{"compound": "Pca2₁ ZrO₂ with 6.25% Y on cation sites, compensated by vacancies on 1.56% of O sites", "system": "epitaxially strained to the (111) plane of the polar phase at +2% biaxial strain, in its own lowest-energy orientation, single Zr₃₀Y₂O₆₃ SQS", "method": "PBEsol", "remark": "not checked against measurements", "shortest cell edge in the pseudocubic setting [angstrom]": 5.108, "second-longest pseudocubic lattice parameter [angstrom]": 5.131, "long-axis lattice parameter of the pseudocubic cell [angstrom]": 5.303}